{"compound": "CaH2", "space_group": "P42/mnm, no. 136", "method": "HSE06", "computed bandgap energy [eV]": 4.06}
{"compound": "RuCoPS", "space_group": "Pmn21, no. 31", "system": "without spin polarization", "method": "r2SCAN", "computed bandgap energy [eV]": 0.00}